DFT results

orthorhombic GaAlB2As4 in Imm2, no. 44 by GGA-PBEsol → energy relative to the Amm2 ordering 34.20 meV atom⁻¹
triclinic Y2FeCoGe4 in P1, no. 1 by r²SCAN (remark: doubtful: the cells may differ in a second way, such as a distortion that only some of them made, so their differences needn't come from the stated change) → energy relative to the Amm2 ordering -17.47 meV atom⁻¹